| Crystal | Space group | Case | Functional | Result | measured |
|---|---|---|---|---|---|
| Cd2PI | R3m, No. 160 | +0.75% biaxial strain parallel to (0001) | PBEsol | a-axis length 4.373 angstrom; cell parameter along the c axis 22.50 angstrom; ρ_calc 5.116 g/cc; average nearest-neighbor distance 2.591 angstrom; shortest P nearest-neighbour distance 2.437 angstrom; distance from phosphorus to the furthest atom in its first coordination sphere 2.527 angstrom | - |
| Na2LiF3 | P-3m1 | +2% biaxial strain in the (0001) plane | GW (G₀W₀@PBE) | calculated lowest direct band-gap energy E_dir 10.61 eV | - |
| YSc2InN4 | I-4m2 | - | PBE | a-axis length 4.679 angstrom; cell parameter along the c axis 9.337 angstrom; ρ_calc 5.681 g/cc; average nearest-neighbor distance 2.264 angstrom | - |
| Zn2SmNd | Fm-3m | - | PBEsol | E_form -0.27 eV per atom | - |
| PbSe | Cmcm, No. 63 | - | HSEsol | calculated lowest direct band-gap energy E_dir 1.224 eV | PbSe (rocksalt, Fm-3m): smallest direct gap 0.29 eV (300 K, direct) |
| 1T-HfSe2 | P-3m1 | - | PET-MAD-S 1.6+D3(BJ) (machine-learned potential) | wavenumber of the lowest-lying optical phonon at the Brillouin zone centre (negative if imaginary) 111.5 cm^-1 | - |
| Ga3Al3N5As | Cm, No. 8 | -1% biaxial strain parallel to (001) | PBE | calculated Eg 0.00 eV | - |
| MoSe2 | - | two-dimensional structure | PBEsol | harmonic mean of the directional hole effective masses 0.640 m_e | - |